Simulation summary

[HSE06//r2SCAN+rVV10] initially bare 4H-SiC(11-20), after adsorbing 7.5 Cl per nm², removal of one surface atom as SiCl4(g), 1.07 nm² cell (remark: not checked against measurements; an upper bound): E_removal (easiest site found, any ligands from the surface) = 2.92 eV